* VN (space group P63/mmc), +1.5% biaxial strain in the (0001) plane, other dimensions held: GGA-PBE average DOS within approximately ±0.2 eV of the Fermi level 0.428 states/eV per atom, energy difference ΔE with respect to the unstrained lattice 8.563 meV/atom, avg. in-plane stress (+ = tension) 10.46 GPa